Calculations on ScLuBr4Cl2 (No. 12) with r2SCAN+rVV10 yield a G-modulus of 11 GPa and a Young's modulus E of 29 GPa.
Calculations on Ga3Ru4Nb (No. 229) with DFT-r2SCAN yield a formation energy per atom of -0.44 eV atom⁻¹.
With r2SCAN+rVV10, we obtain for K2NaSbSeS3 (Cmc21) a formation energy per atom of -1.02 eV atom⁻¹.
With DFT-r2SCAN, we obtain for AgGaI4 (I-4) a mass density of 4.60 g/cm^3, an E_compound − E_competing phases of -33 meV atom⁻¹ and an E_coh of 2.31 eV atom⁻¹.
With DFT-r2SCAN, we obtain for SnAlScBeO6 (No. 33) a mass density of 4.80 g/cm^3 and an E_coh of 6.01 eV atom⁻¹.
Calculations on SnBeAsP (No. 9) with r2SCAN's bands fitted to HSE06's (with spin-orbit coupling) yield an input bandgap (HSE06+SOC) of 1.33 eV.
Calculations on the (111) surface plane of In4Zn12MgLi12Ge16 (No. 217) with DFT-PBEsol yield a surface energy of 0.59 J/m2.
Calculations on the (001) surface plane of ordered K0.25Na0.75TaSi2O7 (No. 1) with DFT-r2SCAN yield a surface energy of 1.25 J/m2.